Simulation summary

Task: estimate the hybrid DFT (HSE06) result for CuGaSn2O6 (R3).
Answer: density of states within about 0.4 eV of the Fermi energy 0.190 states/eV per atom

Task: estimate the r2SCAN+rVV10 result for the (110) surface of CdSbO2Cl (No. 11) (film thickness 13.2 Å).
Answer: VBM depth below vacuum 6.5 eV

Task: estimate the DFT (r2SCAN) result for the (101) surface of NaMgSb (P4/nmm) (11.8 Å film).
Answer: surface energy γ 0.7 J m-2

Task: estimate the SevenNet-0 (machine-learned potential) result for RuRh2NiAl4 (No. 99) (remark: without LO-TO splitting).
Answer: highest optical phonon frequency at Γ 372 cm-1